formula; space group; system; theory; remark; result
reaction of [Cu(NH3)3(H2O)2]²⁺ with NH3 in water to give [Cu(NH3)4(H2O)2]²⁺; -; -; ωB97M-V/C-PCM//B3LYP-D4 with no outer waters; the same calculation in ωB97M-V/SMD missed its lab check; log K for binding at 25 °C 5.5
zinc-blende GaAs; F-43m; interstitial Mo; HSE06; "a lower state may be missing; spin-orbit coupling matters here, and is left out; less sure for a partly filled d or f shell; this method missed its lab check"; "(2+/+) CTL above the VBM 0.36 eV; (2+/+) CTL below the CBM 1.00 eV; (+/0) CTL above the VBM 0.83 eV; (+/0) CTL below the CBM 0.53 eV"
monoclinic zirconium oxide; -; O vacancy, S = 1/2 center of charge -1 and roughly C1 symmetry, on the O site coordinated by 4 Zr at 2.21 Å on average; r²SCAN on HSE06 geometries; -; "net unpaired spin on all oxygen atoms combined 0.27 electrons; net unpaired spin on all zirconium atoms combined 0.73 electrons"
h-boron nitride; P6_3/mmc; La on the B site; DD-RSH-CAM; this charge state isn't settled; "r_min(La–N), charge state q = +2 2.26 angstrom; off-centre displacement of the La atom at charge +2 1.38 angstrom; r_min(La–N), charge state q = +1 2.21 angstrom; off-centre displacement of the La atom at charge +1 1.22 angstrom; r_min(La–N), charge state q = 0 2.19 angstrom; off-centre displacement of the La atom at charge 0 1.07 angstrom"